Calculated properties

DFT-r2SCAN predicts that DyNi4As3(102) surface (P4/mmm, no. 123) (remark: on (102), nearest to Ni) has an energy of CH4's fragments side by side in r2SCAN of 1.27 eV.

DFT-r2SCAN predicts that the (100) surface of rock-salt ZrN (Fm-3m) (remark: on (100), C next to Zr, H to N) has an energy of CH4's fragments side by side in r2SCAN of 1.00 eV.

DFT-r2SCAN gives Pd$_{3}$Sb$_{4}$Zr$_{3}$(110) (I$\bar{4}$3d, no. 220) (remark: on (110), nearest to Pd and Zr) an energy of CH4's fragments side by side in r2SCAN of 0.07 eV.

DFT-r2SCAN predicts that GdMg(101) (P4/mmm, no. 123) (remark: on (101), next to Gd and Mg) has an energy of CH4's fragments side by side in r2SCAN of -0.91 eV.

DFT-r2SCAN predicts that TbNiGe3(131) surface (Cmmm, no. 65) (remark: on (131), next to Ni and Tb) has an energy of CH4's fragments side by side in r2SCAN of 0.60 eV.

DFT-r2SCAN predicts that Ge$_{3}$NiPr(131) (Cmmm, no. 65) (remark: on (131), C next to Ni and Pr, H to Ge, Ni and Pr) has an energy of CH4's fragments side by side in r2SCAN of 0.52 eV.

DFT-r2SCAN gives In$_{3}$PdSr$_{2}$(20$\bar{1}$) (Cm, no. 8) (remark: on the first side of (20−1), C next to In and Sr, H to Pd) an energy of CH4's fragments side by side in r2SCAN of 0.38 eV.

DFT-r2SCAN gives the (110) surface of Sc12Ni5Al (Immm) (remark: on (110), C next to Sc, H to Al and Sc) an energy of CH4's fragments side by side in r2SCAN of -0.99 eV.

DFT-r2SCAN predicts that the (100) surface of HfSe2 (Fd-3m) (remark: on (100), nearest to Hf and Se) has an energy of CH4's fragments side by side in r2SCAN of 1.10 eV.

DFT-r2SCAN predicts that the (110) surface of MgRhIn4 (I4/mcm) (remark: on the first side of (110), C next to Mg and Rh, H to Rh) has an energy of CH4's fragments side by side in r2SCAN of 0.58 eV.

DFT-r2SCAN predicts that the (02-21) surface of PrAgAl2 (R-3m) (remark: on (02−21), nearest to Al) has an energy of CH4's fragments side by side in r2SCAN of -0.38 eV.

DFT-r2SCAN gives GaLiZn$_{2}$(001) (Pmmn, no. 59) (remark: on (001), C next to Li, H to Zn) an energy of CH4's fragments side by side in r2SCAN of 1.49 eV.

DFT-r2SCAN predicts that MgNiTb(010) (Cmcm, no. 63) (remark: on (010), C next to Mg, H to Mg and Tb) has an energy of CH4's fragments side by side in r2SCAN of -0.15 eV.

DFT-r2SCAN predicts that Mn5Si3-type Si$_{3}$Y$_{5}$(0001) (remark: on (0001), next to Y) has an energy of CH4's fragments side by side in r2SCAN of -1.63 eV.

DFT-r2SCAN predicts that the (010) surface of monoclinic Ga2S3 (Cc) (remark: on (010), C next to Ga, H to S) has an energy of CH4's fragments side by side in r2SCAN of 0.64 eV.

DFT-r2SCAN predicts that the (0001) surface of YbAgAl2 (R-3m) (remark: on the YbAg2 side of (0001), nearest to Ag) has an energy of CH4's fragments side by side in r2SCAN of 0.57 eV.